Computed values

Calculations on ordered RuCl2.5Br0.5 in #38 (-3% (001) biaxial strain) with PBE+D3(BJ) (remark: doubtful) yield an elastic strain energy of 11.40 meV atom⁻¹.
Calculations on a two-dimensional crystal of hafnium diselenide (HfSe2) (in-plane εxx = εyy = +0.5%) with r2SCAN+SOC yield an elastic strain energy of 0.701 meV atom⁻¹ and a mean normal membrane stress (tension positive) of 0.574 N/m.